Calculated properties

With HSE06, we obtain for the (010) surface of Ba2HgAsSb [P21/m] (4.7 Å film) an ionization potential (IP) of 4.02 eV. Calculations on a (0 1 0)-oriented Cd<sub>4</sub>S<sub>3</sub>Te surface [Cm, monoclinic] (d<sub>slab</sub> = 10.6 Å) with vdW-DF3-opt1 yield an ionization potential (IP) of 5.83 eV. Calculations on a (1 1 0)-oriented HfS surface [I4<sub>1</sub>md, tetragonal] (d<sub>slab</sub> = 8.3 Å) with r2SCAN+D3(BJ) yield an ionization potential (IP) of 2.80 eV. Calculations on a (11-20)-oriented KCdSbCl<sub>6</sub> surface [P312, trigonal] (d<sub>slab</sub> = 6.8 Å) with N12-SX yield an ionization potential (IP) of 7.86 eV. Calculations on a film, in (100) orientation, of KMnF<sub>3</sub> (approx. thickness 9 Å, Br instead of the outermost F) with PBEsol yield an ionization potential (IP) of 5.26 eV. Calculations on a (10-11)-oriented 4H-Ge surface (4.2-Å-thick slab passivated with hydrogen) with PBEsol yield an ionization potential (IP) of 4.95 eV. Calculations on a (0 1 0)-oriented SrCa<sub>4</sub>O<sub>5</sub> surface [C2/m, monoclinic] (d<sub>slab</sub> = 5.1 Å) with r2SCAN yield an ionization potential (IP) of 3.30 eV. Calculations on a sheet of Cu2MoSe4 [I-42m] (1 layer) with r2SCAN+rVV10 yield an ionization potential (IP) of 5.44 eV. Calculations on a (11-20)-oriented CsNiBr<sub>3</sub> surface [P6<sub>3</sub>/mmc, hexagonal] (d<sub>slab</sub> = 11.1 Å) with LDA yield an ionization potential (IP) of 5.00 eV. Calculations on a (1 0 0)-oriented orthorhombic In<sub>2</sub>W<sub>3</sub>O<sub>12</sub> surface (d<sub>slab</sub> = 13.5 Å) with r2SCAN+D3(BJ) yield an ionization potential (IP) of 8.45 eV. Calculations on a (1 0 0)-oriented Sr<sub>2</sub>MnO<sub>3</sub>F surface [P4/nmm, tetragonal] (d<sub>slab</sub> = 7.6 Å) with HSE12s (remark: not the ground state) yield an ionization potential (IP) of 5.20 eV. Calculations on a (0 1 0)-oriented Cd<sub>2</sub>HgZn<sub>2</sub>S<sub>5</sub> surface [Cm, monoclinic] (d<sub>slab</sub> = 6.0 Å) with PBEsol yield an ionization potential (IP) of 5.83 eV. Calculations on the (010) surface of InGa2BAs4 [Cm] (7.8 Å film) with mBEEF yield an ionization potential (IP) of 5.38 eV. With HSE06, we obtain for a (0 1 0)-oriented In<sub>3</sub>BAs<sub>2</sub>Sb<sub>2</sub> surface [Cm, monoclinic] (d<sub>slab</sub> = 6.3 Å) an ionization potential (IP) of 5.14 eV. Calculations on a (1 0 0)-oriented InAl<sub>4</sub>N<sub>5</sub> surface [I-4, tetragonal] (d<sub>slab</sub> = 3.5 Å) with LDA yield an ionization potential (IP) of 6.00 eV. With HSE12, we obtain for a (0 1 0)-oriented SrBiO<sub>2</sub>Br surface [P2<sub>1</sub>/m, monoclinic] (d<sub>slab</sub> = 6.4 Å) (remark: doubtful: the cell's symmetry or starting geometry may have kept it from a lower structure) an ionization potential (IP) of 6.08 eV. With PBEsol, we obtain for a (0 0 1)-oriented BaAg<sub>2</sub>GeS<sub>4</sub> surface [I222, orthorhombic] (d<sub>slab</sub> = 11.9 Å) an ionization potential (IP) of 4.98 eV. Calculations on a (1 0 0)-oriented SrZnOTe surface [Cmc2<sub>1</sub>, orthorhombic] (d<sub>slab</sub> = 6.4 Å) with r2SCAN yield an ionization potential (IP) of 5.01 eV. Calculations on a (11-20)-oriented K<sub>4</sub>NaAt<sub>5</sub> surface [R-3m, rhombohedral] (d<sub>slab</sub> = 7.5 Å) with r2SCAN yield an ionization potential (IP) of 5.21 eV. With LDA, we obtain for a (0 1 0)-oriented Al<sub>2</sub>NP surface [Cm, monoclinic] (d<sub>slab</sub> = 5.2 Å) an ionization potential (IP) of 5.47 eV. With HSE12+SOC, we obtain for a film, in (100) orientation, of AgAlO<sub>2</sub> (approx. thickness 11 Å, Cu instead of the outermost Ag) an ionization potential (IP) of 5.76 eV. Calculations on a (11-20)-oriented CsLi<sub>2</sub>BiBr<sub>6</sub> surface [R-3, rhombohedral] (d<sub>slab</sub> = 3.5 Å) with HSE06 yield an ionization potential (IP) of 7.14 eV. With LDA+U, we obtain for a (11-20)-oriented CuAlF<sub>6</sub> surface [R-3, rhombohedral] (d<sub>slab</sub> = 4.8 Å) an ionization potential (IP) of 10.30 eV. With HSEsol, we obtain for a (10-11)-oriented GaSiO<sub>3</sub> surface [P-31m, trigonal] (d<sub>slab</sub> = 10.1 Å) an ionization potential (IP) of 7.89 eV. With r2SCAN, we obtain for a (1 1 0)-oriented MgAgP surface [F-43m, cubic] (d<sub>slab</sub> = 8.6 Å) an ionization potential (IP) of 4.15 eV. Calculations on a film, in (110) orientation, of MgC<sub>2</sub> (approx. thickness 14 Å, Ge instead of the outermost C) with r2SCAN yield an ionization potential (IP) of 5.56 eV. Calculations on a two-dimensional structure of Cu<sub>2</sub>CrSe<sub>4</sub> [I-42m, tetragonal] (2-layer stack) with LDA yield an ionization potential (IP) of 4.94 eV. Calculations on the (001) surface of Sr5Sn2 [C2/c] (4.2 Å film) with HSE06 (remark: doubtful: this k-mesh is coarse for a metal) yield an ionization potential (IP) of 2.48 eV. Calculations on the (11-20) surface of MgCd4S2Te3 [R3m] (4.4 Å film) with PBEsol yield an ionization potential (IP) of 5.71 eV. With PBEsol, we obtain for a (0 1 0)-oriented InAl<sub>4</sub>P<sub>2</sub>As<sub>3</sub> surface [Cm, monoclinic] (d<sub>slab</sub> = 8.0 Å) an ionization potential (IP) of 5.49 eV. With EV93, we obtain for a (1 1 0)-oriented ZnCN<sub>2</sub> surface [I-42d, tetragonal] (d<sub>slab</sub> = 6.2 Å) (remark: doubtful: the cells may differ in a second way, such as a distortion that only some of them made, so their differences needn't come from the stated change) an ionization potential (IP) of 5.72 eV. Calculations on a (1 0 0)-oriented K<sub>3</sub>InBr<sub>4</sub> surface [I4/mmm, tetragonal] (d<sub>slab</sub> = 16.3 Å) with BEEF-vdW yield an ionization potential (IP) of 4.92 eV.